{"formula": "freestanding Hf0.5Zr0.5O2 membrane with (111) faces and 5 cation layers, derived from the monoclinic P21/c polymorph", "case": "Hf and Zr in alternate planes, with 4 × (O added as a peroxide) on each face per 49 Å² cell", "xc": "r2SCAN+rVV10", "remark": "the same calculation in HSE06 missed its lab check; the k-mesh can miss a band edge", "ionisation energy (from the bulk band edge, face with the higher vacuum level) [eV]": 8.40, "ionisation energy (from the bulk band edge, face with the lower vacuum level) [eV]": 8.25}
{"formula": "freestanding ZrO2 membrane with (-111) faces and 5 cation layers, derived from the monoclinic P21/c polymorph", "case": "with 4 × (O replaced by 2 F) on each face per 44 Å² cell", "xc": "r2SCAN+rVV10", "remark": "the same calculation in HSE06 missed its lab check; the k-mesh can miss a band edge", "ionisation energy (from the bulk band edge, mean of both faces) [eV]": 9.76}
{"formula": "t-HfO2 (112) slab in vacuum (P42/nmc, 8 cation layers)", "case": "indexed on a 3.6 × 3.6 × 5.2 Å cell, with 1 × (O replaced by 2 Cl) on each face per 36 Å² cell", "xc": "one-shot HSE06 on r2SCAN+rVV10 orbitals and geometries", "remark": "not checked against measurements; it may have no barrier to the lower form; only metastable; the k-mesh can miss a band edge", "ionisation energy (mean of both faces) [eV]": 9.06, "electron affinity (mean of both faces) [eV]": 3.83, "computed band gap (counting any surface states) [eV]": 5.2}
{"formula": "free-standing brookite TiO2(100) slab with 5 cation layers", "case": "indexed on a 9.2 × 5.4 × 5.1 Å cell, bare", "xc": "r2SCAN+rVV10", "remark": "the same calculation in HSE06 missed its lab check; the k-mesh can miss a band edge", "ionisation energy (from the bulk band edge, face with the higher vacuum level) [eV]": 8.19, "ionisation energy (from the bulk band edge, face with the lower vacuum level) [eV]": 8.03}
{"formula": "free-standing θ-Al2O3(001) slab (C2/m) with 6 cation layers", "case": "indexed on a 11.8 × 2.9 × 5.6 Å cell, 2×1 cell, with 2 HF taken up on each face per 34 Å² cell", "xc": "r2SCAN+rVV10", "remark": "not checked against measurements; sensitive to the arrangement of H; the k-mesh can miss a band edge", "ionisation energy (mean of both faces) [eV]": 8.29, "electron affinity (mean of both faces) [eV]": 2.49, "computed band gap (counting any surface states) [eV]": 5.8}
{"formula": "cubic MgO (100) slab model (rock salt, Fm-3m, 8 cation layers, no substrate)", "case": "2×2 cell, with 1 H2O taken up on each face per 35 Å² cell", "xc": "one-shot HSE06 on r2SCAN+rVV10 orbitals and geometries", "remark": "this method missed its lab check; sensitive to the arrangement of H; the k-mesh can miss a band edge", "ionisation energy (from the bulk band edge, mean of both faces) [eV]": 6.33}
{"formula": "free-standing α-Ga2O3(0001) slab (corundum, R-3c) with 6 cation layers", "case": "indexed on a 5.0 × 5.0 × 13.4 Å cell, with 2 H2O taken up on each face per 22 Å² cell", "xc": "r2SCAN+rVV10", "remark": "not checked against measurements; some molecules are loosely bound and turn easily; sensitive to the arrangement of H; the k-mesh can miss a band edge", "ionisation energy (mean of both faces) [eV]": 7.30, "electron affinity (mean of both faces) [eV]": 3.57, "computed band gap (counting any surface states) [eV]": 3.7}
{"formula": "free-standing (01-11) film of 3 cation layers cut from hexagonal (P-3m1) La2O3", "case": "indexed on a 3.9 × 3.9 × 6.1 Å cell, bare", "xc": "one-shot HSE06 on r2SCAN+rVV10 orbitals and geometries", "remark": "not checked against measurements; the k-mesh can miss a band edge", "ionisation energy (mean of both faces) [eV]": 5.72, "electron affinity (mean of both faces) [eV]": 1.06, "computed band gap (counting any surface states) [eV]": 4.7}
{"formula": "t-ZrO2 (101) slab in vacuum (P42/nmc, 6 cation layers)", "case": "indexed on a 3.6 × 3.6 × 5.2 Å cell, bare, doped with 1 Ge for Zr per 45 Å² cell, dopants in the second cation layer", "xc": "one-shot HSE06 on r2SCAN+rVV10 orbitals and geometries", "remark": "not checked against measurements; the k-mesh can miss a band edge", "ionisation energy (face near the dopants) [eV]": 7.67, "ionisation energy (far face) [eV]": 7.88, "electron affinity (face near the dopants) [eV]": 2.17, "electron affinity (far face) [eV]": 2.39, "computed band gap (counting any surface states) [eV]": 5.5}